- BaBi2O4 (C2/m): rVV10 softest optical mode frequency at q = 0 (negative if unstable) 39.89 cm-1